Q: What does GGA-PBEsol give for cubic Ni (nickel) (No. 225) (pure shear stress on the (110) plane in the [001] direction) (remark: past the first instability in PBEsol)?
A: The net magnetisation per cell of 1 atoms at 32.4% shear deformation is 0.61 Bohr magnetons, the net magnetisation per cell of 1 atoms at 33.2% shear deformation is 0.61 Bohr magnetons and the net magnetisation per cell of 1 atoms at 35% shear deformation is 0.61 Bohr magnetons.